{"compound": "Cd₅OS₄", "space_group": "#119", "method": "r²SCAN", "static k value": 10}
{"compound": "InCr(BF₄)F₂", "space_group": "#1", "method": "r2SCAN+U and HSE06", "static k value": 6}